Calculated properties

1. TaFeB4 (P6/mmm): PBEsol bulk modulus 323 GPa
2. Cr₄AuGaC₂ (P6̄m2): MACE-MPA-0 (machine-learned potential) bulk modulus 178 GPa
3. Hf₂PdNi₃Al₂ (P3m1): PET-OMat-S (machine-learned potential) bulk modulus 150 GPa
4. Sc₂PdCu (P4/mmm): PBEsol bulk modulus 110 GPa
5. BaGe₂Sb₂ (C2/m): r2SCAN bulk modulus 39 GPa
6. Ta₅WPt₂ (P4̄m2): PET-OMAD-S (machine-learned potential) bulk modulus 236 GPa
7. Fe₄Co₃Ni₉ (R3̄m): EAM (force field) bulk modulus 160 GPa
8. YBiSb₄O₈BrCl (I4mm): r2SCAN bulk modulus 79 GPa
9. Hf₃NbAl₂ (P3̄m1): PET-MAD-S 1.6 (machine-learned potential) bulk modulus 119 GPa
10. VCr₅Pd₂ (P4̄m2): r2SCAN bulk modulus 224 GPa
11. Ga₂In₂B₂AsSb₅ (Pmm2): PET-OMAD-S (machine-learned potential) bulk modulus 60 GPa
12. A15 Ta₃Si: PBEsol bulk modulus 211 GPa